According to r2SCAN+rVV10, the reaction Hf(OiPr)4 → C12H27HfO4* + H* (by C-H scission, on the surface's metal atoms; Hf(OiPr)4 = tetraisopropoxohafnium) on TiN (100), bare (surface cell area 1.78 nm²) has a Bader charge of the reacting Ti atom at the transition state of 1.84 e, a Bader charge of the reacting C atom at the transition state of -0.26 e and a Bader charge of the reacting H atom at the transition state of -0.22 e.
According to LAK on r2SCAN geometries, a Zn atom (neighbours O at 1.93, 1.93 and 1.93 Å; nearest metal In at 2.95 Å; 1.82 Å from the defect) at an O vacancy (charge +1; the missing O was bonded to 3 In and 1 Zn; nearest metals Zn at 1.8 Å, In at 2.1 Å, In at 2.1 Å, In at 2.9 Å and In at 3.1 Å) in In-Zn-O in the amorphous phase (In:Zn at. ratio 1:1) (remark: not checked against measurements; a learned potential made the glass; it may ionize in a larger cell; the isotropic part lacks core polarization; this form is never the stable one in HSE06) has an isotropic ⁶⁷Zn hyperfine coupling constant of 136 MHz, a principal ⁶⁷Zn HFCC (smallest in magnitude) of 125 MHz, a principal ⁶⁷Zn HFCC (middle in magnitude) of 128 MHz and a largest-magnitude principal value of the ⁶⁷Zn hyperfine tensor of 155 MHz.
At the CCSD(T)//ωB97X-D3(BJ) level, the gas-phase dissociative electron attachment e⁻ + ZrMeCl2 → ZrMeCl + Cl⁻ (remark: not checked against measurements; a ground state's spin is unsure) shows a minimum energy thermochemically required for the reaction at 0 K of 1.91 eV.
According to ωB97M-V//PBE0-D3(BJ), the gas-phase reaction SnCl4 + HF → SnFCl3 + HCl (remark: not checked against measurements; the barrier from the reactants' complex may be much higher) has an enthalpy of activation, ΔH‡, at T = 298 K for a single step, with separated reactants as the zero of enthalpy of 58.7 kJ mol⁻¹, a one-step Gibbs free energy barrier at 298 K and 1 bar relative to the separated reactants of 97 kJ mol⁻¹, a one-step Gibbs free energy barrier at 500 K and 1 bar relative to the separated reactants of 124 kJ mol⁻¹ and a one-step Gibbs free energy barrier at 700 K and 1 bar relative to the separated reactants of 151 kJ mol⁻¹.
At the HSE06-D3(BJ)//r2SCAN+rVV10 level, the reaction O-H* + InMe3 → O-InMe2* + CH4 (InMe3 = trimethylindium) on amorphous Al2O3 with 7.2 OH per nm² (1.11 nm² cell) (remark: r2SCAN+rVV10 missed its lab check on barriers; includes a surface proton's move; one patch of a glass that a learned potential made; the slab has a lower form) shows a barrier height measured from the adsorbed state of 0.54 eV.
According to GGA-PBEsol, interstitial Zn in zinc-blende AlAs in F-43m (charge +2) has a d_Zn–As (4 nearest As) of 2.50 angstrom, a Zn–As stretching force constant for the 4 nearest As neighbors of 3.3 eV/Å², a d_Zn–Al (6 nearest Al) of 2.93 angstrom and a Zn–Al stretching force constant for the 6 nearest Al neighbors of 1.4 eV/Å².
At the optB88-vdW//rev-vdW-DF2 level, the elementary step SiBr4* + * → SiBr3* + Br* on Mo(110) (remark: the same calculation in rev-vdW-DF2 missed its lab check; it probably has a faster way to split; no saddle, as the path falls straight to the products; a reactant or product has no intact minimum; further bonds break past the saddle) shows an apparent activation energy along the proposed path, relative to the reactant in the gas phase of -3.90 eV.
According to HSE, As on Zr's site in monoclinic ZrO2 in P21/c (charge -2, spin 1/2, about C1 symmetry, nucleus: O with 3 Zr at 2.06 to 2.17 Å, 3.34 Å from the atom with the most spin) (remark: this charge is never the stable one) has a ¹⁷O HFC principal value Aii (lowest in magnitude) of -7.74 MHz, a ¹⁷O principal hyperfine coupling constant (middle by magnitude) of -7.92 MHz, a ¹⁷O principal hyperfine coupling constant (largest in magnitude) of -16.1 MHz and a core-polarization contribution to the ¹⁷O isotropic hyperfine coupling constant of 1.97 MHz.
At the a mean-field microkinetic model on optB88-vdW//rev-vdW-DF2 (worse than guessing on published processes) level, thermal ALD of CoSi2 on Si-terminated CoSi2(111) using Co(acac)2 followed by SiH4 and then H2 (doses: 10 Pa for 2 s then 100 Pa for 10 s then 100 Pa for 10 s, with 5 s purges, acac: acetylacetonate) (remark: this model missed its lab check; growth from the precursor alone may be false; the model has no sink for the precursor's carbon, so any that stays limits growth; saturation is unsure, as dense layers rebuild the surface; no growth of CoSi2, with solid SiO2 favoured; that may be false, as this functional puts deposition too far uphill) shows a net Co gain per ALD cycle at a substrate temperature of 100 °C of 0.00 atoms/nm², a net Si gain per ALD cycle at a substrate temperature of 100 °C of 0.00 atoms/nm², a net Co gain per ALD cycle at a substrate temperature of 200 °C of 0.00 atoms/nm², a net Si gain per ALD cycle at a substrate temperature of 200 °C of 0.00 atoms/nm², a net Co gain per ALD cycle at a substrate temperature of 300 °C of 0.00 atoms/nm² and a net Si gain per ALD cycle at a substrate temperature of 300 °C of 0.0055 atoms/nm².
According to a collision-limit estimate on PBE0-D3(BJ), the gas-phase reaction Te(NHMe)2 → Te(NHMe) + NHMe (remark: not checked against measurements) has an upper limit of log10 k∞ (k∞ in s⁻¹) at 200 °C of -1.9, an upper limit of log10 k∞ (k∞ in s⁻¹) at 300 °C of 1.7 and an upper limit of log10 k∞ (k∞ in s⁻¹) at 400 °C of 4.3.
According to r2SCAN-D4//ωB97X-D3(BJ), gaseous ZnCl(OSiH3) (name: chloro(siloxo)zinc) (remark: not checked against measurements) has a vertical ionization energy of 10.20 eV, an adiabatic ionization energy of 10.05 eV, a vertical electron affinity EA_v of 0.35 eV, an adiabatic electron affinity Eea of 1.15 eV and a negative-ion vertical detachment energy of 2.65 eV.
At the rev-vdW-DF2 level, Sb in place of one Ir atom 4.6 Å below the stepped Ir(211) surface (remark: this method missed its lab check on pure metals) shows a formation energy of substitutional Sb at the Ir site relative to SbH3(g) − 3/2 H2(g) and Ir(s) of -0.03 eV.